cubic Al2LiPt (Fm-3m), Al(Li)⁰, 32-atom simulation cell
functional: r²SCAN
average displacement of first-nearest-neighbor atoms away from the defect site: 0.062 angstrom
maximum atomic displacement in the host lattice: 0.062 angstrom

hexagonal NbSe4W (P-6m2), V(Nb)⁰, 24-atom simulation cell
functional: PBE+D3(BJ)
average displacement of first-nearest-neighbor atoms away from the defect site: 0.004 angstrom
maximum atomic displacement in the host lattice: 0.065 angstrom

monoclinic Ge4SeSnTe4 (Cm), Sn(Ge)⁰ (site 1 of 4), 30-atom simulation cell
functional: r2SCAN+rVV10
average displacement of first-nearest-neighbor atoms away from the defect site: 0.083 angstrom
maximum atomic displacement in the host lattice: 0.117 angstrom

Al2NP (P3m1), neutral Al-on-P antisite, 36-atom cell
functional: PBEsol
average displacement of first-nearest-neighbor atoms away from the defect site: -0.016 angstrom
maximum atomic displacement in the host lattice: 0.542 angstrom

orthorhombic Hf2N5NbTi2 (Imm2), V(N)⁰ (site 5 of 5), 50-atom simulation cell
functional: PBEsol
average displacement of first-nearest-neighbor atoms away from the defect site: 0.026 angstrom
maximum atomic displacement in the host lattice: 0.094 angstrom

Cd6ZnS7 (R3), neutral Cd vacancy (site 2 of 2), 28-atom cell
functional: PBEsol
average displacement of first-nearest-neighbor atoms away from the defect site: -0.123 angstrom
maximum atomic displacement in the host lattice: 0.182 angstrom

Cd2ZnSTe2 (P3m1), neutral Cd-on-Zn antisite, 24-atom cell
functional: PBEsol
average displacement of first-nearest-neighbor atoms away from the defect site: 0.129 angstrom
maximum atomic displacement in the host lattice: 0.195 angstrom

hexagonal FeNi (P-6m2), Ni(Fe)⁰, 36-atom simulation cell
functional: PBEsol
average displacement of first-nearest-neighbor atoms away from the defect site: -0.004 angstrom
maximum atomic displacement in the host lattice: 0.008 angstrom

trigonal PtSeTe (P3m1), V(Pt)⁰, 27-atom simulation cell
functional: PBEsol
average displacement of first-nearest-neighbor atoms away from the defect site: 0.030 angstrom
maximum atomic displacement in the host lattice: 0.114 angstrom

rhombohedral Cd5Mg3Se2Te6 (R3m), V(Se)⁰ (next to 4 Cd), 48-atom simulation cell
functional: LDA
average displacement of first-nearest-neighbor atoms away from the defect site: -0.041 angstrom
maximum atomic displacement in the host lattice: 0.807 angstrom

α-Ti, V(Ti)⁰, 36-atom simulation cell
functional: PBEsol
average displacement of first-nearest-neighbor atoms away from the defect site: -0.018 angstrom
maximum atomic displacement in the host lattice: 0.046 angstrom

orthorhombic Al4As5Ga (Imm2), V(As)⁰ (next to 2 Al and 2 Ga), 30-atom simulation cell
functional: LDA
average displacement of first-nearest-neighbor atoms away from the defect site: -0.275 angstrom
maximum atomic displacement in the host lattice: 0.312 angstrom

SbSeI (P21/c), neutral Se-on-I antisite, 36-atom cell
functional: PBE+D3(BJ)
average displacement of first-nearest-neighbor atoms away from the defect site: -0.242 angstrom
maximum atomic displacement in the host lattice: 0.244 angstrom

trigonal NbS7SeW3 (P3m1), V(S)⁰ (site 7 of 7), 36-atom simulation cell
functional: r2SCAN+D3(BJ)
average displacement of first-nearest-neighbor atoms away from the defect site: 0.162 angstrom
maximum atomic displacement in the host lattice: 0.356 angstrom

trigonal GeSn (P3m1), V(Sn)⁰ (next to 4 Ge), 32-atom simulation cell
functional: PBEsol
average displacement of first-nearest-neighbor atoms away from the defect site: -0.721 angstrom
maximum atomic displacement in the host lattice: 2.242 angstrom

2H-MoS2, V(S)⁰, +2.4% biaxial strain in the (0001) plane, 24-atom supercell
functional: PBE+D3(BJ)
average displacement of first-nearest-neighbor atoms away from the defect site: -0.018 angstrom
maximum atomic displacement in the host lattice: 0.051 angstrom

tetragonal rutile O2Sn, V(O)⁰, 24-atom simulation cell
functional: PBE
average displacement of first-nearest-neighbor atoms away from the defect site: -0.044 angstrom
maximum atomic displacement in the host lattice: 0.074 angstrom

HfSiO4 (Cmmm), neutral Si vacancy, 24-atom cell
functional: PBE
average displacement of first-nearest-neighbor atoms away from the defect site: 0.338 angstrom
maximum atomic displacement in the host lattice: 0.519 angstrom

trigonal C2SiTi (P3m1), V(Ti)⁰ (site 3 of 3), 36-atom simulation cell
functional: r²SCAN
average displacement of first-nearest-neighbor atoms away from the defect site: 0.089 angstrom
maximum atomic displacement in the host lattice: 0.214 angstrom

rhombohedral As2CaHf (R-3m), V(Hf)⁰, 28-atom supercell under -0.5% (0001) biaxial strain ({111} of the parent cubic lattice)
functional: PBEsol
average displacement of first-nearest-neighbor atoms away from the defect site: -0.033 angstrom
maximum atomic displacement in the host lattice: 0.069 angstrom

rhombohedral Hf3N5Ti2 (R-3m), V(N)⁰ (site 1 of 3), 40-atom simulation cell
functional: PBE
average displacement of first-nearest-neighbor atoms away from the defect site: 0.057 angstrom
maximum atomic displacement in the host lattice: 0.093 angstrom

monoclinic GeNi6Pt2Si3 (Pm), V(Si)⁰ (site 2 of 3), 24-atom simulation cell
functional: PBEsol
average displacement of first-nearest-neighbor atoms away from the defect site: -0.018 angstrom
maximum atomic displacement in the host lattice: 0.178 angstrom

tetragonal C2TaTi (P4/mmm), V(C)⁰ (next to 2 Ta and 4 Ti), 32-atom simulation cell
functional: PBE
average displacement of first-nearest-neighbor atoms away from the defect site: 0.110 angstrom
maximum atomic displacement in the host lattice: 0.115 angstrom

monoclinic AlCoNa2O4 (C2/m), V(Co)⁰, 32-atom simulation cell
functional: PBEsol
average displacement of first-nearest-neighbor atoms away from the defect site: 0.220 angstrom
maximum atomic displacement in the host lattice: 0.239 angstrom